Computed values

DFT (LDA) run on hexagonal Th-Pa-Ru compound Th6PaRu3 in P63mc, No. 186 finished: energy of formation = -0.33 eV/atom
DFT (r2SCAN) run on tetragonal scandium nickel palladium silicide ScNiPdSi3 in I4/mmm, No. 139 finished: energy of formation = -0.70 eV/atom
r2SCAN+U run on orthorhombic cesium chromium oxide Cs3CrO4 in Pnma, No. 62 finished: volume = 22.5 Å³/atom
r2SCAN+rVV10 run on orthorhombic sodium thallium chloride NaTlCl2 in Cmcm, No. 63 finished: net moment = 0.00 μB/atom
DFT (r2SCAN) run on tetragonal aluminum antimonate in P-421m, No. 113 finished: net moment = 0.00 μB/atom
r2SCAN+rVV10 run on tetragonal thallium copper selenide TlCu2Se2 in I4/mmm, No. 139 finished: density = 7.86 g/cm³, energy above competing phases = -51 meV/atom, cohesive energy = 3.52 eV/atom, states at Fermi level = 0.43 per eV per atom
DFT (r2SCAN) run on cubic LaAlO3 in Pm-3m finished: density = 6.54 g/cm³, cohesive energy = 6.82 eV/atom; vs lab value: LaAlO3 (perovskite, R-3c): density = 6.532 g/cm³ (from unit-cell volume)
DFT (PBE) run on orthorhombic Li-Ca-Bi compound LiCaBi in Pnma, No. 62 finished: volume = 26.4 Å³/atom